{"formula": "Rh adatom on suspended single-layer 1H-MoS2 with a single Re_Mo substitution", "case": "transition-state structure for through-plane migration across the sheet", "xc": "r2SCAN+rVV10", "closest Rh–Mo distance [angstrom]": 2.56, "sheet distortion energy (E_dist) [eV]": 6.53}